DFT results

crystal; space group; system; functional; remark; net magnetic moment [μB per atom]
Mn; Im-3m; -; WC; not the ground state; 0.78
WReS2Se2; P-6m2; 2 GPa; optB88-vdW; -; 0.06